DFT results

hexagonal Ti3CrMo2N6 (P-6)
functional: DFT-PBEsol
D(E) averaged from about 0.4 eV below to about 0.4 eV above E_F: 0.306 states/eV per atom
spin polarisation of the electronic states near the Fermi level: 18.57 %
largest local magnetic moment (spin contribution): 0.456 μ_B
enthalpy of mixing ΔH_mix from the P-6 end members TiMoN2 and TiCrN2: 6.464 meV/atom